Simulation summary

Formula  Space group  System  Method  Result
monoclinic MnSb2S4  C2/m  +1.5% biaxial strain in the (001) plane, other dimensions held  r²SCAN+rVV10  mean nearest-neighbor separation 2.503 Å; shortest bond length from Mn to its first coordination sphere 2.497 Å; d_max from Mn to its first coordination shell 2.659 Å
ordered GaP0.2As0.2Sb0.6  R3m  with the lattice vectors of In5PAsSb3  DFT-PBEsol  mean nearest-neighbor separation 2.659 Å; avg. NN distance at the Ga site (4 neighbors) 2.735 Å
Mo1 O12 Re2 Se1  P4mm  with the lattice vectors of Re2WMoO12  DFT-PBEsol  mean nearest-neighbor separation 1.798 Å; avg. NN distance at the Se site (6 neighbors) 1.953 Å
Si1 Te6 W6 Zn1  P-6  with the lattice vectors of W6ZnSiSe6  DFT-PBE  mean nearest-neighbor separation 2.769 Å; avg. NN distance at the Te site (6 neighbors) 2.880 Å
WTe2 (tungsten ditelluride)  -  two-dimensional crystal, isotropic in-plane strain of -0.8%  DFT-PBEsol  mean nearest-neighbor separation 2.709 Å; vertical height h between the lowest and highest atoms 3.650 Å; shortest bond length from Te to its first coordination sphere 2.709 Å; d_max from Te to its first coordination shell 2.709 Å
ordered WSe0.75Te1.25  P3m1  +1.6% biaxial (0001) strain at constant perpendicular cell length  rev-vdW-DF2  mean nearest-neighbor separation 2.658 Å; shortest bond length from W to its first coordination sphere 2.580 Å; d_max from W to its first coordination shell 2.740 Å
matlockite-type SrFBr  P4/nmm  +3.6% shear deformation between [001] and [110]  DFT-PBEsol  mean nearest-neighbor separation 2.705 Å; shortest bond length from F to its first coordination sphere 2.481 Å; d_max from F to its first coordination shell 2.509 Å
Au2 Co1 Cu1  C2/m  +4.5% shear deformation between [100] and [010]  DFT-PBEsol  mean nearest-neighbor separation 2.633 Å; shortest bond length from Cu to its first coordination sphere 2.648 Å; d_max from Cu to its first coordination shell 2.833 Å
Al1 As2 Tl1 Zr1  P-4m2  with the lattice vectors of TiTlAlAs2  DFT-PBEsol  mean nearest-neighbor separation 2.711 Å; avg. NN distance at the Zr site (8 neighbors) 2.717 Å
Ti3Bi  P63/mmc  +2% biaxial strain in the (0001) plane, other dimensions held  DFT-PBE  mean nearest-neighbor separation 2.921 Å; shortest bond length from Ti to its first coordination sphere 2.876 Å; d_max from Ti to its first coordination shell 3.245 Å
As1 I1 Ni2  -  two-dimensional crystal  DFT-PBEsol  mean nearest-neighbor separation 2.399 Å; vertical height h between the lowest and highest atoms 3.393 Å; unit-cell edge length a 3.576 Å; avg. NN distance at the Ni site (8 neighbors) 2.499 Å
ordered RuP0.5As0.5  Pmc2_1  +6.75% shear deformation between [010] and [001]  DFT-PBE  mean nearest-neighbor separation 2.336 Å; shortest bond length from Ru to its first coordination sphere 2.247 Å; d_max from Ru to its first coordination shell 2.692 Å